When B2 HfRu (space group Pm-3m) is calculated with revPBE (remark: without LO-TO splitting), the highest Γ-point phonon frequency is 160 cm^-1.

We ran WC on Fe<sub>5</sub>Co<sub>3</sub>Ni<sub>2</sub> (space group P4/mmm, tetragonal) and found that its electronic DOS in a window of about ±0.2 eV centered on the Fermi energy is 1.016 states/eV per atom, its spin polarization near the Fermi level is -72.23 % and its maximum local spin moment is 2.728 μB.

When Ba2BiTaO6 (space group R-3) is calculated with DFT-PBEsol, the lattice parameter along the a axis is 6.088 Å, the lattice constant c is 14.65 Å, the ρ is 8.058 g/cm³ and the average nearest-neighbor distance is 2.174 Å.

When PbZn2PBi (space group P4mm) is calculated with DFT-PBE (remark: doubtful), the electronic DOS in a window of about ±0.2 eV centered on the Fermi energy is 0.407 states/eV per atom.